r2SCAN-D4 run on TON-framework SiO2 containing 9 –CF2– bridges finished: stiffness under even strain = 49.7 GPa, binding of H2O = 31.5 kJ/mol